Compound, Space group, System, Method, Work function [eV]
beta-SbO2, C2/c, "(001) surface, 3.9 Å film", r²SCAN, 6.3